Computed values

| compound | case | functional | remark | result |
|---|---|---|---|---|
| amorphous HfO2 surface bearing 6.7 OH groups per nm² | reaction O-[C3H9Si]* + HfCp(OMe)3 → O-Hf(C5H5)(OMe)2* + [C3H9Si]OMe (HfCp(OMe)3 = (cyclopentadienyl)trimethoxohafnium) at a full inhibitor layer of (dimethylamino)trimethylsilane (bound by SiMe3(NMe2) + H* → SiC3H9* + C2H7N; 2.5 per nm²), less one molecule per cell,, 1.19 nm² supercell | rev-vdW-DF2//r²SCAN+rVV10 | not checked against measurements; from a constrained structure, not a true saddle; one patch of a glass that a learned potential made | apparent activation energy relative to the separated reactants 0.07 eV; activation energy from the adsorbed state 1.27 eV |
| bare W(110) | reaction [C5H14NSi]* + ZrCp(NMe2)3 → NMe2* + [C5H14NSi]Zr(C5H5)(NMe2)2* (ZrCp(NMe2)3 = (cyclopentadienyl)tris(dimethylamido)zirconium) at a full inhibitor layer of (dimethylamino)trimethylsilane (bound by SiMe3(NMe2) → SiC5H14N* + ½ H2; 2.0 per nm²), 1.48 nm² cell | optB88-vdW//r²SCAN+rVV10 | not checked against measurements; from a constrained structure, not a true saddle | apparent activation energy relative to the separated reactants 2.18 eV; activation energy from the adsorbed state 3.17 eV |
| clean (100) surface of TiN | reaction C8H17S* + H2 → OctSH + H* at a full inhibitor layer of 1-octanethiol (bound by OctSH → C8H17S* + ½ H2; 5.6 per nm²), 1.78 nm² supercell | optB88-vdW//r²SCAN+rVV10 | r2SCAN+rVV10 missed its lab check on layers' densities and losses; a higher saddle may lie on the way | apparent activation energy relative to the separated reactants 1.12 eV; max ΔE‡ from a minimum on the path 0.61 eV |